DFT results

## Ge₃Ni₃PdSi (Pm)
DFT-LDA results
energy of formation: -0.45 eV per atom

## TaWS2Se2 (P3m1), -4.5% biaxial strain in the (0001) plane, other dimensions held
DFT-LDA results
density of states within about 0.2 eV of the Fermi level: 0.520 states/eV per atom